First-principles data

[r2SCAN] O2Ru (space group P4_2/mnm): density of states within about 0.2 eV of the Fermi level = 0.512 states/eV per atom
[r2SCAN+rVV10] BaGa2Ni (space group Cmcm), (001) surface, 7.1 Å thick layer: density of states within about 0.2 eV of the Fermi level = 0.564 states/eV per atom